At the GGA-PBEsol level, Mn2CoSn intermetallic [F-43m] (remark: doubtful) shows a density of states within about 0.2 eV of the Fermi energy of 1.067 states/eV per atom, a Fermi velocity averaged over the Fermi surface of 1.023 10⁵ m/s, a spin polarisation near the Fermi level of 85.57 % and a largest atomic spin magnetic moment of 2.970 Bohr magnetons.
According to DFT-LDA, ordered PbGe0.25Sn0.75 [Amm2] (-2.4% biaxial strain in the (010) plane, other dimensions held) has a density of states within about 0.2 eV of the Fermi energy of 0.148 states/eV per atom, an E(ε) − E(0) of 12.55 meV atom⁻¹ and an average in-plane stress (tensile positive) of -2.454 GPa.
At the mBEEF level, Sr2PdCu intermetallic [R3m] (-3% biaxial strain in the (11-20) plane) shows a density of states within about 0.2 eV of the Fermi energy of 0.644 states/eV per atom and a Fermi velocity averaged over the Fermi surface of 4.731 10⁵ m/s.
According to AM05, ZrCoGe2Si2 [R3m] (on the lattice of TiCoGe2Si2) has a density of states within about 0.2 eV of the Fermi energy of 0.265 states/eV per atom.
At the DFT-LDA level, the titanium molybdenum silicide Ti2MoSi6 [C222] shows a density of states within about 0.2 eV of the Fermi energy of 0.289 states/eV per atom.
According to r²SCAN, the vanadium oxide VO [R-3m] has a density of states within about 0.2 eV of the Fermi energy of 0.676 states/eV per atom and a Fermi velocity averaged over the Fermi surface of 4.711 10⁵ m/s.
According to HSE, the titanium aluminum boride Ti3AlB [Pm-3m] has a density of states within about 0.2 eV of the Fermi energy of 0.419 states/eV per atom.
At the LDA (VWN) level, the strontium nickel silicide SrNi2Si2 [I4/mmm] shows a density of states within about 0.2 eV of the Fermi energy of 0.594 states/eV per atom.
According to OFR2, the magnesium zirconium gold germanide Mg2ZrAu4Ge [P4/mmm] (on the lattice of Mg2ZrRh4Ge) has a density of states within about 0.2 eV of the Fermi energy of 0.401 states/eV per atom.
At the DFT-LDA level, W2Al intermetallic [P-3m1] shows a density of states within about 0.2 eV of the Fermi energy of 0.493 states/eV per atom and a Fermi velocity averaged over the Fermi surface of 6.059 10⁵ m/s.
At the AM05 level, the copper thallium oxide CuTlO2 [R-3m] shows a density of states within about 0.2 eV of the Fermi energy of 0.689 states/eV per atom and a Fermi velocity averaged over the Fermi surface of 1.494 10⁵ m/s.
At the HSE level, the palladium platinum antimonide PdPt2Sb2 [R-3m] (+1% uniaxial strain along [1-100]) shows a density of states within about 0.2 eV of the Fermi energy of 0.320 states/eV per atom, an E(ε) − E(0) of 0.345 meV atom⁻¹ and an axial stress under uniaxial loading (tensile positive) of 0.630 GPa.
According to AM05, the zirconium nickel arsenide ZrNiAs [P63/mmc] has a density of states within about 0.2 eV of the Fermi energy of 0.659 states/eV per atom.
At the rVV10 level, Ga4GeBi2Se [I-42m] shows a density of states within about 0.2 eV of the Fermi energy of 0.074 states/eV per atom.
At the GGA-PBEsol level, β-W (+1.2% biaxial strain in the (110) plane) shows a density of states within about 0.2 eV of the Fermi energy of 0.316 states/eV per atom, an E(ε) − E(0) of 7.378 meV atom⁻¹ and an average in-plane stress (tensile positive) of 6.097 GPa.
At the GGA-PBEsol level, CaScSeS [R3m] shows a density of states within about 0.2 eV of the Fermi energy of 0.428 states/eV per atom, a Fermi velocity averaged over the Fermi surface of 4.974 10⁵ m/s, a Voigt–Reuss–Hill shear modulus of 50.04 GPa, an E_Hill of 123.1 GPa, an elastic stiffness coefficient c11 of 138.2 GPa and an elastic stiffness coefficient c12 of 36.23 GPa.